At the r2SCAN level, C3S [P6_3mc, #186] shows an effective mass of electrons of 0.51 mₑ.